Computed values

Q: What does r2SCAN give for one impact of a neutral 25 eV Xe atom on Si₀.₅Ge₀.₅(100)-(2×1):Cl surface with one Cl bonded to each dimer atom (impinging normally, impact parameters 0.53 Å (Cl, 2.0 Å above the top) and 1.22 Å (Ge, at the top), slab 0 K, at the peak-force instant for the projectile) (remark: not checked against measurements; one trajectory, not a mean)?
A: The E_pot − E_pot(slab at rest, projectile at ∞) is 9.03 eV.

Task: estimate the PBEsol on r2SCAN geometries result for one impact of a neutral 25 eV Kr atom on pristine TiN(100) (incident along the normal, aimed at a point 0.1 Å from the highest Ti atom, on a line that passes 0.10 Å from Ti 0.2 Å below the top and 0.10 Å from N 2.2 Å below the top, slab at 0 K, at the moment of the greatest force on the projectile) (remark: not checked against measurements; one trajectory, not a mean).
Answer: E_pot − E_pot(slab at rest, projectile at ∞) 11.13 eV

Q: What does PBEsol on r2SCAN geometries give for one impact of a neutral 35 eV Ar atom on bare MgO(100) (incident along the normal, aimed at a point 0.1 Å from the highest atom, which is O, on a line that passes 0.09 Å from O at the top and 0.10 Å from Mg 2.1 Å below the top, slab at 0 K, at the moment of the greatest force on the projectile) (remark: not checked against measurements; one trajectory, not a mean)?
A: The E_pot − E_pot(slab at rest, projectile at ∞) is 11.63 eV.

Task: estimate the RPBE on r2SCAN geometries result for one impact of a neutral 50 eV Ar atom on Si(100)-(2×1), with one Br on each dimer atom (incident at 55° from the normal, on a line that passes 1.80 Å from Br 2.1 Å above the top and 1.84 Å from Br 2.1 Å above the top, slab at 0 K, at the moment of the greatest force on the projectile) (remark: not checked against measurements; one trajectory, not a mean).
Answer: E_pot − E_pot(slab at rest, projectile at ∞) 23.03 eV

Task: estimate the RPBE on r2SCAN geometries result for one impact of a neutral 4 eV Xe atom on bare Pt(111) surface (incidence angle 45° from the surface normal, impact parameters 1.61 and 0.84 Å to two top-layer Pt atoms, slab at 0 K, at peak force on the projectile) (remark: not checked against measurements; one trajectory, not a mean).
Answer: E_pot − E_pot(slab at rest, projectile at ∞) 2.06 eV

Task: estimate the r2SCAN result for one impact of a neutral 50 eV Ar atom on β-Si₃N₄(0001) with 6.0 F per nm² alongside 6.0 NH per nm² (normal incidence, b(H) = 0.15 Å and b(N) = 0.52 Å, with H 0.7 Å above and N 0.2 Å below the top, T_s = 0 K, taken at maximum projectile force) (remark: not checked against measurements; one trajectory, not a mean).
Answer: E_pot − E_pot(slab at rest, projectile at ∞) 11.81 eV

Task: estimate the RPBE on r2SCAN geometries result for one impact of a neutral 5 eV F atom on freestanding graphene (incident along the normal, aimed at a point 0.1 Å from the highest C atom, on a line that passes 0.10 Å from C at the top and 1.36 Å from C at the top, slab at 0 K, at the moment of the greatest force on the projectile) (remark: not checked against measurements; one trajectory, not a mean).
Answer: E_pot − E_pot(slab at rest, projectile at ∞) 3.59 eV

Q: What does PBEsol on r2SCAN geometries give for one impact of a neutral 25 eV Ar atom on pristine amorphous Al₂O₃ surface (at normal incidence, aiming point 0.1 Å from the highest-lying atom (O), impact line 0.10 Å from top O and 1.49 Å from Al 0.5 Å deeper than the top, slab temperature 0 K, at the maximum of the force on the projectile) (remark: not checked against measurements; one trajectory, not a mean; a learned potential made the glass)?
A: The E_pot − E_pot(slab at rest, projectile at ∞) is 8.58 eV.

Task: estimate the r2SCAN result for one impact of a neutral 25 eV Kr atom on reconstructed amorphous SiO₂ with F (polar angle 0°, aim 0.1 Å from highest Si, trajectory clearing F at 0.8 Å above the top by 0.89 Å and Si at 0.4 Å below the top by 0.10 Å, T_slab = 0 K, at F_max on the projectile) (remark: not checked against measurements; one trajectory, not a mean; a learned potential made the glass).
Answer: E_pot − E_pot(slab at rest, projectile at ∞) 11.06 eV